Compound & Space group & System & Theory & Result \\
\hline
monoclinic CaK$_{2}$Cl$_{4}$ & C2/m & -1% biaxial strain in the (010) plane & DFT-PBEsol & cell volume per atom 27.8 Å3/atom \\
rhombohedral ordered Cd$_{0.4}$Zn$_{0.6}$S$_{0.2}$Se$_{0.8}$ & R3m & - & Stillinger-Weber (force field) & lowest optical phonon frequency at Γ (imaginary shown as negative) 40.58 cm⁻¹ \\